- MoAl5 (space group P6_322), tin on the molybdenum site, 1 in 8: SG4 average DOS within approximately ±0.4 eV of the Fermi level 0.319 states/eV per atom
- Ca6GaAl (space group I4/mmm): LDA average DOS within approximately ±0.2 eV of the Fermi level 0.847 states/eV per atom
- Ni2SnSb (space group P-6m2), neutral vacant antimony site, 32-atom cell, from the pure elements: mBEEF (remark: doubtful: it includes the strain energy of another functional's geometry) defect formation enthalpy ΔHf 2.99 eV
- Hf3Te2 (space group I4/mmm), bismuth on the hafnium site (13-fold site), 1 in 15: rev-vdW-DF2 average DOS within approximately ±0.4 eV of the Fermi level 0.556 states/eV per atom
- AgAlSiTe2Se2 (space group C2): HSE density 4.874 g cm⁻³, mean nearest-neighbor separation 2.439 Å, length of lattice vector a 8.447 Å, lattice parameter b 10.73 Å, unit-cell edge length c 5.917 Å, β angle of the conventional unit cell 133.0 degrees
- CuTa2O6 (space group Immm), Li substituting for Cu (site 2 of 2), 1 in 4: LC-ωPBE calculated occupied-unoccupied gap 6.611 eV, total magnetization of the cell 2 Bohr magnetons, highest spin magnetic moment among all atomic sites 0.755 Bohr magnetons
- La2FeZnC (space group P4/mmm): HSE average DOS within approximately ±0.4 eV of the Fermi level 0.455 states/eV per atom
- Hf2CBi (space group P6_3/mmc): SevenNet-0 (machine-learned potential) (remark: without LO-TO splitting) ω_max(Γ) 443 cm^-1
- RbTiSe2 (space group C2/c), (001) surface, 8.3 Å film: r²SCAN highest spin magnetic moment among all atomic sites 0.841 Bohr magnetons
- BaPbHgO2Br2 (space group Cm), neutral bromine antisite on the lead site, 28-atom cell: r2SCAN+rVV10 total magnetization of the cell 1 Bohr magnetons, highest spin magnetic moment among all atomic sites 0.475 Bohr magnetons
- rock-salt neptunium monophosphide, niobium on the neptunium site, 1 in 16: GGA-PBEsol length of lattice vector a 5.480 Å, mean dopant–neighbour distance over the 6 closest atoms 2.643 Å, ΔV_atom/V_atom -2.220 %
- SrRh2SiAs (space group I4mm), neutral Si-on-Rh antisite, 25-atom cell: HSE average DOS within approximately ±0.4 eV of the Fermi level 0.311 states/eV per atom
- Ti6NO (space group P-31c), neutral B interstitial, 64-atom cell, from the pure elements: HSE (remark: doubtful: it includes the strain energy of another functional's geometry) defect formation enthalpy ΔHf -0.78 eV
- (11-20)-oriented NiAs-type cobalt monoantimonide surface, 3.8 Å film: GGA-PBEsol net spin moment 0.20 μB per atom
- In3Ga2Sn2 (space group C2/m), (100) surface, 10.2 Å film: GGA-PBEsol (remark: doubtful) average DOS within approximately ±0.2 eV of the Fermi level 0.438 states/eV per atom
- TaWS4 (space group P-6m2): LDA average DOS within approximately ±0.4 eV of the Fermi level 0.348 states/eV per atom
- Ba2MgZnGe2 (space group C2/m): HSE calculated E_gap 0.00 eV
- NiAl (space group P-3m1), In substituting for Al (next to 9 Al and 3 Ni), 1 in 27: MACE-MPA-0 (machine-learned potential) ΔE_sub 1.43 eV
- HfZrCSb (space group P-3m1), (11-20) surface, 8.5 Å film: HSE average DOS within approximately ±0.2 eV of the Fermi level 0.296 states/eV per atom
- Ti6CSb (space group R-3): r2SCAN+SOC average DOS within approximately ±0.4 eV of the Fermi level 0.721 states/eV per atom
- La2BiTe (space group I41/amd), (110) surface, 9.2 Å film: HISS E_vac − EF 3.09 eV
- magnesium pyrovanadate (Mg2V2O7) (space group P-1), arsenic on the oxygen site (site 2 of 7), 3.57% As: r²SCAN total magnetization of the cell 3 Bohr magnetons, highest spin magnetic moment among all atomic sites 0.992 Bohr magnetons
- Au2SiTe4, thin (101)-oriented layer, about 10 Å thick (on the ordered crystal's own axes), with Se for the outermost Te: r²SCAN average DOS within approximately ±0.2 eV of the Fermi level 0.542 states/eV per atom
- YGaO3 (space group C2/c), neutral O vacancy (site 1 of 3), 40-atom cell: evGW0@r2SCAN calculated largest Eg near the Fermi energy 4.754 eV, calculated occupied-unoccupied gap 4.754 eV
- Ag2TlAlS4 (space group I-4): MACE-MPA-0+D3(BJ) (machine-learned potential) volume 22.9 Å³ per atom
- Ti3VC2 (space group P6_3/mmc): SG4 (remark: doubtful: the cells may differ in a second way, such as a distortion that only some of them made, so their differences needn't come from the stated change) average DOS within approximately ±0.4 eV of the Fermi level 0.755 states/eV per atom
- germanium disulfide (GeS2) (space group Fdd2): HSE calculated largest Eg near the Fermi energy 3.640 eV, calculated occupied-unoccupied gap 3.640 eV; vs observed: GeS2 (amorphous): optical gap 3.15 eV
- In5P4As (space group I-4), (100) surface, 9.3 Å film: GGA-PBEsol electron affinity χ 3.78 eV
- (111)-oriented Cs2PoI6 surface (space group Fm-3m), 20.3 Å film: r²SCAN electron affinity χ 4.13 eV
- (010)-oriented GaAl3P2Sb2 surface (space group Cm), 10.3 Å film: SevenNet-l3i5+D3(BJ) (machine-learned potential) surface energy γ 0.82 J/m2
- (100)-oriented LaCoGe3 surface (space group I4mm), 8.6 Å film: r²SCAN surface energy γ 1.06 J/m2
- CsAlH2 (space group Cmcm), (100) surface, 8.9 Å film: GGA-PBEsol electron affinity χ 2.26 eV